Computed values

[HSE06 hybrid DFT] Mg2SbAs3 in Cmc21, at 1 GPa: electron effective mass = 0.36 electron masses
[DFT-LDA] ordered Sn0.5Si0.125Ge0.375 in R3m: computed band gap = 0.00 eV
[DFT (PBEsol)] Ag7Ni in I4/mmm: formation energy = 0.09 eV per atom
[r2SCAN meta-GGA] MoBiF6 in R-3: formation energy = -2.56 eV per atom
[DFT (PBEsol)] Hf2Ir2Co2SnAl in P-4m2: formation energy = -0.66 eV per atom
[DFT (PBEsol)] CoRh8 in I4/mmm, at 6 gigapascals: volume = 13.0 Å³ per atom
[DFT (PBEsol)] Na2ThSb2 in P-3m1, +2.25% shear strain between [1-100] and [11-20] (remark: doubtful: the k-points may have missed a band edge, or a crossing of bands): computed smallest direct gap = 1.110 eV
[r2SCAN meta-GGA] K2LiAg3V2O8 in P-4, +2% biaxial strain in the (001) plane: hole mass (harmonic mean over directions) = 1.604 m_e, energy relative to the unstrained cell = 2.326 meV/atom, mean in-plane stress, positive in tension = 1.451 GPa
[HSE06+BSE] CaF6Si in R-3: binding energy of the lowest direct exciton = 2.204 eV, reflectance at 589 nm = 2.921 %, refractive index at 589 nm = 1.412, refractive index at 193 nm = 1.577, extinction coefficient at 193 nm = 0.000
[r2SCAN meta-GGA] CuSbSe in Pmn2_1: lattice constant a = 3.843 Å, lattice constant b = 5.267 Å, lattice constant c = 6.338 Å, density = 6.841 g/cm³, mean distance to the nearest neighbour = 2.569 Å
[MACE-MPA-0 (machine-learned potential)] Ag2InGaGeO6 in C2: volume = 14.4 Å³ per atom
[r2SCAN meta-GGA] FeLaO6Ti2 in R3: lattice constant a = 5.389 Å, lattice constant c = 13.64 Å, density = 5.614 g/cm³, mean distance to the nearest neighbour = 2.020 Å
[MN12-SX] Nb5AlC2 in P-6m2: density of states within about 0.2 eV of the Fermi level = 0.409 states/eV per atom
[PET-OMat-S (machine-learned potential)] AgCo4Ru5 in P4/mmm: elastic constant C44 = 126.7 GPa, Poisson's ratio (Hill average) = 0.301, longitudinal speed of sound in a polycrystal = 5.552 km/s, transverse speed of sound in a polycrystal = 2.961 km/s, elastic Debye temperature = 419.9 K
[DFT (PBEsol)] Hg3Be2S5 in R3m, -2% uniaxial strain along [0001] (remark: doubtful: the gap is so narrow that the bands may be inverted): electron effective mass = 0.07 electron masses
[HSE06 hybrid DFT] Sr2LaNbO6 in C2/m, on the lattice of Ba2LaNbO6: computed band gap = 4.59 eV